* zinc-blende SiC, silver atom occupying a silicon lattice site, 3C polytype, charge 0, spin 3/2, about Td symmetry, nucleus: C with 3 Si at 1.85 Å and 1 Ag at 2.14 Å, 2.14 Å from the atom with the most spin, mean of 4 alike: HSE06 ¹³C Fermi contact term a 15.0 MHz, ¹³C anisotropic hyperfine parameter b (A∥ = a + 2b) 12.9 MHz, Voronoi spin population of the atom 0.443 electrons, PAW-sphere s spin population of the atom 0.014 electrons, p-projected spin magnetization within the atom's PAW sphere 0.238 electrons
* amorphous Si$_{3}$N$_{4}$ surface terminated with 4.3 NH$_{2}$ and 4.3 NH per nm², etch step (*N)2(*NH)Si(NH2) + HF(g) + NH3(g) → (*N)2SiF(NH2)···*NH2 + NH3(g) (HF adding across the Si-N back bond (to *NH), with NH3 as the proton's relay), at the Si that starts bonded to N at 1.71, N at 1.71, N at 1.81 and N at 1.85 Å, 1.16 nm² cell: transition-state theory on rev-vdW-DF2//r²SCAN+rVV10 (remark: r2SCAN+rVV10 missed its lab check on barriers; a higher saddle may lie on the way; a lower path may exist; its edge-sharing tetrahedra may be unusually reactive; one patch of a glass that a learned potential made; one site of one small amorphous model; other bonds change too; the saddle covers only a later part of the step; the surface is metastable, as it has a lower form) base-10 logarithm of the first-order rate constant in s⁻¹ for reaction of the adsorbed reactant at 25 °C -3.0, base-10 logarithm of the first-order rate constant in s⁻¹ for reaction of the adsorbed reactant at 250 °C 3.6, base-10 logarithm of the first-order rate constant in s⁻¹ for reaction of the adsorbed reactant at 600 °C 7.0
* ordered Hf$_{0.5}$Zr$_{0.5}$O$_{2}$ [#7], complex formed by a fluorine atom occupying an oxygen lattice site and a lanthanum atom occupying a hafnium lattice site, polar orthorhombic phase, Hf and Zr in alternate (001) planes, charge 0, on the O site with 2 Hf at 2.04 to 2.13 Å and 1 Zr at 2.17 Å, atom: Hf with 6 O at 2.08 to 2.23 Å and 1 F at 2.10 Å, 2.1 Å from the defect: r²SCAN ΔSCF (remark: such values missed their lab check, which had only other elements; the frozen core may make Hf's shifts 10 to 20% too large) Hf 4f core-level shift relative to the perfect crystal 0.30 eV, Hf 4f BE shift due to initial-state effects, relative to the perfect lattice 0.26 eV, screening contribution to the Hf 4f binding-energy shift with respect to the pristine crystal 0.04 eV
* Mo [#229], ordered Li-for-Mo substitution (1 per 16 Mo sites), neutral Mo15Li cell of symmetry Pm-3m: RPBE mean a-axis lattice parameter in terms of the host cell 3.164 Å
* Al1 N1, complex formed by a silicon atom occupying an aluminum lattice site and interstitial nitrogen, charge -1, spin 1/2, about C1 symmetry, nucleus: Si with 4 N at 1.71 to 1.85 Å, part of the defect and with the most spin: DD-PBE0 on HSE06 geometries (remark: this charge is never the stable one) Voronoi spin population of the atom 0.317 electrons
* Se1 Zn1, complex formed by a selenium vacancy defect and an interstitial hydrogen atom, charge +1: r2SCAN (remark: such values missed their lab check, which had only other elements) initial-state contribution to the Zn 2p XPS binding-energy shift from the pristine crystal, averaged over 2 atoms 2.0 Å from the defect centre 0.47 eV, initial-state contribution to the Zn 2p XPS binding-energy shift from the pristine crystal, averaged over 2 atoms 3.3 Å from the defect centre 0.85 eV, initial-state contribution to the Se 3d XPS binding-energy shift from the pristine crystal, averaged over 4 atoms 3.7 Å from the defect centre 0.27 eV, initial-state contribution to the Se 3d XPS binding-energy shift from the pristine crystal, averaged over 2 atoms 3.8 Å from the defect centre 0.34 eV, initial-state contribution to the Se 3d XPS binding-energy shift from the pristine crystal, averaged over 2 atoms 4.1 Å from the defect centre 0.46 eV, initial-state contribution to the Se 3d XPS binding-energy shift from the pristine crystal, averaged over 4 atoms 4.3 Å from the defect centre 0.48 eV
* monoclinic ZrO$_{2}$(-111) with a hydroxylated surface: terminal OH 2.3 nm⁻², bridging OH 2.3 nm⁻², H$_{2}$O 2.3 nm⁻², reaction O-H* + AlMe2(OiPr) → O-AlMe(OiPr)* + CH4 (first ligand exchange), 1.33 nm² cell: rev-vdW-DF2//r²SCAN+rVV10 (remark: not checked against measurements) overall reaction energy, from separated reactants to separated products -3.59 eV, reaction energy from separated reactants to separated products, best site found -3.62 eV, reaction energy ΔE, separated reactants → adsorbed products (before desorption) -3.80 eV, desorption energy of the volatile product 0.20 eV
* RuCl4* dissociation to RuCl3* + Cl* on the Ru/Si termination of CsCl-type RuSi(110), Cl-precovered at 6.2 nm⁻², A = 0.97 nm²: rev-vdW-DF2 (remark: this method missed its lab check on clean surfaces' barriers; the surface itself rearranges; the layer rearranges into a higher form than its reference, and a lower one may exist; an adsorbed state may be short-lived; the saddle has no imaginary mode on a rigid slab; the search may have missed a lower arrangement of the layer) E$_{a}$ from the adsorbed reactant 0.17 eV
* gaseous Sb(SiMe3)3, name: tris(trimethylsilyl)antimony: binary-encounter-Bethe (BEB) theory on G0W0 levels//ωB97X-D3(BJ) (remark: not checked against measurements) total ionization cross section at an incident electron energy of 50 eV 45.5 Å², total ionization cross section at an incident electron energy of 70 eV 46.3 Å², total ionization cross section at an incident electron energy of 100 eV 43.6 Å², total ionization cross section at an incident electron energy of 200 eV 33.0 Å², total ionization cross section at an incident electron energy of 500 eV 18.6 Å², total ionization cross section at an incident electron energy of 1000 eV 11.1 Å²
* gaseous SiH2(NHtBu)2, name: bis(tert-butylamino)silane (BTBAS): binary-encounter-Bethe (BEB) theory on G0W0 levels//ωB97X-D3(BJ) (remark: this method missed its lab check) maximum of the total ionization cross section σ$_{ion}$(E) for electron collisions 32.7 Å²
* the aqueous cleavage of the Al-N bond of Al(OH)2(H2O)-NHAl(OH)2(H2O) (a cluster model of AlN) by HF2⁻ with NH4⁺, 3 further explicit waters, etchant at 1 mol/L, its parts already together, a path on which the metal first binds the new group: PBE0-D3(BJ)/SMD//B3LYP-D4 (remark: this method missed its lab check; the metal has fewer neighbors than in many solids, so may react far more easily than its film; the metal may hold too few waters; ωB97M-V's barriers on metals are below measured ones; forms with a further bridge, which can be much lower, were left out) Gibbs free energy barrier at 25 °C (largest rise from the reactants or any preceding minimum) 52.0 kJ mol⁻¹, decadic logarithm of the Eyring–Polanyi rate per bond in s⁻¹ at 25 °C with the pre-formed etchant complex at 1 mol dm⁻³ 3.7
* Rh_i in amorphous La$_{2}$Si$_{2}$O$_{7}$, charge +1, mean over cells: PBEsol on r²SCAN geometries (remark: not checked against measurements; a learned potential made the glass) E$_{m}$ for migration 10 Å away from the lowest-energy site 2.31 eV
* the reaction CH2CCH* → CH2CC* + H* on Al/Cu-terminated θ-CuAl2(101): rev-vdW-DF2 breaking C-H bond distance at the TS 1.59 Å, ν$_{imag}$ of the transition state (magnitude, slab frozen) 1186 cm⁻¹, q$_{ads}$(TS), net Bader charge -2.61 e, ZPE difference between transition state and initial state -0.19 eV
* amorphous SiO$_{2}$ with 4.1 OH groups per square nanometer, reaction O-H* + O-PCl2* → (O)2PCl* + HCl (later ligand exchange; following O-H* + PCl3 → O-PCl2* + HCl; the grafted P is bonded to one O of the surface), 1.45 nm² cell: rev-vdW-DF2//r²SCAN+rVV10 (remark: r2SCAN+rVV10 missed its lab check on barriers; one patch of a glass that a learned potential made) forward activation energy 1.03 eV, reverse activation barrier measured from the adsorbed final state 1.02 eV
* cubic SrTiO$_{3}$ (Pm-3m) doped with Ge on 3.7% of the Ti sites (6.2×10²⁰ cm⁻³), periodic array of neutral dopants, at the undoped r2SCAN lattice, no spin-orbit coupling: LAK on r²SCAN geometries (remark: not checked against measurements) free-carrier-to-dopant ratio n$_{free}$/N$_{dop}$ (carriers in host bands) 0.00
* Al_i in amorphous Hf$_{2}$Si$_{2}$O$_{5}$N$_{2}$, Fermi level at mid-gap: DD-PBE0 on r²SCAN geometries (remark: not checked against measurements; a learned potential made the glass) lowest-energy charge state 3 e